First-principles data

Within SevenNet-l3i5 (machine-learned potential), Cd2Zn3Se2Te3 in Cm is found to have a formation energy of -0.54 eV atom⁻¹.

Within SevenNet-l3i5 (machine-learned potential), Ta3S4 in P63/m is found to have a formation energy of -1.05 eV atom⁻¹.

Within r²SCAN, orthorhombic IrPdSi2 in Pmn21 (remark: doubtful: it includes the strain energy of another functional's geometry) is found to have a formation energy of -0.66 eV atom⁻¹.

Within LAK, monoclinic Sc2InAl3N6 in C2/m (remark: doubtful: it includes the strain energy of another functional's geometry) is found to have a formation energy of -1.11 eV atom⁻¹.

monoclinic ordered InP0.25Sb0.75 in Cm was studied in PBE (remark: doubtful: it includes the strain energy of another functional's geometry), where its formation energy equals -0.11 eV atom⁻¹.

Within MACE-MPA-0 (machine-learned potential), Ni4Cu3In7 in P3m1 is found to have a formation energy of 0.22 eV atom⁻¹.

Within PBE+U, KNa2Mn2F7 in I4/mmm is found to have a formation energy of -2.95 eV atom⁻¹.

TaNbMoP3 in Amm2 was studied in r2SCAN+rVV10 (remark: doubtful: it includes the strain energy of another functional's geometry), where its formation energy equals -0.93 eV atom⁻¹.

rhombohedral Al4NPSb2 in R3m was studied in PET-OMat-S (machine-learned potential), where its formation energy equals -0.16 eV atom⁻¹.

Within PBEsol, tetragonal HfSi3N4 in P4/mmm (remark: doubtful) is found to have a formation energy of -0.23 eV atom⁻¹.

Within PBE+D3(BJ), tetragonal PbAs2Nb2O9 in I4/mmm is found to have a formation energy of -1.81 eV atom⁻¹.

Within SevenNet-0 (machine-learned potential), tetragonal Mn6FeNi7 in P4/mmm (remark: doubtful: it relaxed to a cell whose proportions differ from the given one's by over 8%) is found to have a formation energy of -0.03 eV atom⁻¹.